{"compound": "Cd6S4TeSe", "space_group": "No. 8", "method": "hybrid DFT (HSE06)", "remark": "doubtful: it includes the strain energy of another functional's geometry", "Cd3S2Se–Cd3S2Te mixing energy (Cmc21 endmembers as reference) [meV/atom]": 2.557}